crystal, method, remark, barrier to pass through the sheet from its deepest physisorption well [eV], activation energy E_a from the in-pore minimum to the highest point of the crossing path [eV]
one H2O molecule on free-standing monolayer h-BN with a triangular nine-atom hole (six B and three N) whose 9 rim atoms each carry one H, RPBE-D3(0) on r2SCAN+rVV10 geometries, "r2SCAN+rVV10 missed its lab check on the few such cases measured; the top lies outside the opening, and another way may avoid it; partly strain, at r2SCAN+rVV10's lattice constant", 0.207, 0.211